MS-B86bl predicts that a 2D sheet of Ti2TeSe6 (space group No. 12) (2 layers) has an IP of 5.23 eV.
HSE06 gives β-bismuth ferrite (100) (space group No. 62) (11.1 Å film) (remark: not the ground state) an IP of 6.11 eV.
HSE06 predicts that Sc3In2Te6 (110) (space group No. 12) (11.9 Å film) has an IP of 4.85 eV.
sX-LDA gives BeCu2Br4 (100) (space group No. 121) (5.6 Å film) an IP of 7.63 eV.